Crystal; Symmetry; System; Method; Net spin moment (charge +2) [μB]; Net spin moment (charge 0) [μB]; Net spin moment (charge -1) [μB]; Net spin moment (charge -2) [μB]
cubic Sc2O3; Ia-3; F on O's site next to F on O's site; HSE06; 0; 0; 1; 0